Calculated properties

formula, space group, system, theory, remark, result
(100) ordered Cd0.2Hg0.8Se0.4Te0.6 surface, I-4m2, 6.8 Å thick film, HSEsol, doubtful: it includes the strain energy of another functional's geometry, E_surf 0.23 J m-2
(10-10) SnIrNp surface, P-62m, 6.3 Å thick film, PBEsol+SOC, -, work function 3.34 eV
Zn6Ir2Mg, -, "(11-20) slab, ~7 Å thick ({10-10} of the parent hexagonal lattice), outermost Zn replaced by In", MS-PBEl, -, density of states N(E) averaged over approximately EF ± 0.2 eV 0.406 states/eV per atom
Cu3SbS4, Fmm2, -, GAM, -, density of states N(E) averaged over approximately EF ± 0.4 eV 0.256 states/eV per atom